Ge7Si in Pm, Al substituting for Ge (site 7 of 7), 1 in 28 / GGA-PBEsol / calculated HOMO-LUMO gap 0.000 eV
ordered Mg0.75Hg0.25S in Cmmm, P substitutional on S (P_S) (next to 2 Hg and 4 Mg), 1 out of 16 / HSE06 / calculated HOMO-LUMO gap 0.000 eV
Cu1 Mg1 P1 in F-43m, neutral vacant P site (Va_P), 24 atoms/cell / SCAN / calculated HOMO-LUMO gap 0.000 eV
Ga2 In1 P3 in P-4m2, neutral vacant Ga site (Va_Ga) (site 1 of 2), 24 atoms/cell / HSE06 / calculated HOMO-LUMO gap 0.000 eV
O4 Sr1 W1 in C2/c, Rh substitutional on W (Rh_W), 1 out of 4 / HSE06 / calculated HOMO-LUMO gap 1.681 eV / total spin moment m_s of the cell 1 Bohr magnetons / largest atomic spin magnetic moment 0.400 Bohr magnetons
Mg1 S2 Se1 Zn2 in Imm2, Sb substitutional on Mg (Sb_Mg), 1 out of 9 / ωB97X / calculated HOMO-LUMO gap 5.295 eV / total spin moment m_s of the cell 1 Bohr magnetons / largest atomic spin magnetic moment 0.448 Bohr magnetons
As5 Ga5 In2 P2 in P1, Ge substitutional on In (Ge_In) (next to 4 As), 1 out of 4 / WC / calculated HOMO-LUMO gap 0.000 eV
Ca3Sn2O7 in Cmc21, N substituting for O (next to 2 Ca and 2 Sn), 1 in 14 / LDA / calculated HOMO-LUMO gap 0.285 eV
stannite Cu2HgGeS4 in I-42m, Re substitutional on Ge (Re_Ge), 1 out of 4 / r²SCAN / calculated HOMO-LUMO gap 0.000 eV
antifluorite Mg2Ge in Fm-3m, Sn substitutional on Mg (Sn_Mg), 1 out of 32 / r2SCAN+SOC / calculated HOMO-LUMO gap 0.000 eV
In4NP2As in Pm, neutral As-on-N antisite, 32-atom cell / M06-SX / calculated HOMO-LUMO gap 0.065 eV
P3 Y1 Zn3 in P63/mmc / r²SCAN / calculated HOMO-LUMO gap 0.465 eV